DFT results

When Fe3PaO8 (Cm) is calculated with r2SCAN+U, the shear modulus is 65 GPa and the E is 172 GPa.